| Crystal | Symmetry | Functional | Result |
|---|---|---|---|
| CsHgF5 | Imma | DFT (r2SCAN) | bulk modulus 19.7 GPa |
| Ag2HgSCl2 | Cmc21 | r2SCAN+rVV10 | VB1–VB2 splitting 0.19 eV |
| BaCuV2O7 | Pnma | r2SCAN+U | average Bader charge of Ba 1.66 e; average Bader charge of Cu 1.31 e; average Bader charge of V 2.27 e; average Bader charge of O -1.07 e |
| LiSr2ReN4 | P21/m | r2SCAN shifted to the HSE06 gap | refractive index along the b axis at 589 nm 2.42; refractive index (589 nm, 5° from c) 2.48; refractive index nearly perpendicular to (100) at a wavelength of 589 nm 2.49 |
| ordered In0.3Ga0.7 | C2/m | DFT (r2SCAN) | average volume per atom 21 Å3/atom |
| Ni3Zn2B | C2/m | DFT (r2SCAN) | G 72.3 GPa; Young's modulus 192 GPa; Poisson's coefficient ν 0.33; density 8.46 g/cm^3; bulk modulus 183 GPa; universal anisotropy index A^U 0.34 |
| MgZn4Ga2 | P-1 | DFT (r2SCAN) | principal EFG component Vzz at the Mg site -1.49 ×10²¹ V/m²; EFG asymmetry parameter η at the Mg site 0.33; magnitude of CQ(Mg) 7.19 MHz; highest ν_NQR(Mg) 2.11 MHz; principal EFG component Vzz at the Ga site -7.13 ×10²¹ V/m²; EFG asymmetry parameter η at the Ga site 0.32 |
| Tl2Ce2PaS6 | C2/m | hybrid DFT (HSE06) | calculated lowest direct bandgap 2.10 eV |